Simulation summary

Cu-on-Cu(111) thermal ALD, [Cu(Me-amd)]2 pulse then Al(CH3)3 pulse, doses: 10 Pa for 2 s then 100 Pa for 10 s, with 5 s purges, Me-amd: N,N'-dimethylacetamidinate by a mean-field microkinetic model on RPBE//rev-vdW-DF2 (worse than guessing on published processes) (remark: this model missed its lab check; the precursor already loosens a ligand as it lands; the model has no sink for the precursor's carbon, so any that stays limits growth; no growth of Cu, with solid C favoured; that may be false, as this functional puts deposition too far uphill; the co-reactant alone keeps depositing its own metal) → net growth per cycle (GPC) of Cu at 400 °C 0.12 atoms/nm²